## single Nb impurity on a subsurface Ni site 4.0 Å deep in ferromagnetic Ni(111)
rev-vdW-DF2 results
Nb height above the topmost atoms of the clean surface: -3.95 angstrom
off-center displacement of Nb: 0.06 angstrom
d$_{min}$(Nb–Ni): 2.49 angstrom
Nb Bader charge: 1.18 e
change in slab magnetic moment: -4.5 μ_B
maximum displacement of the host atoms: 0.12 angstrom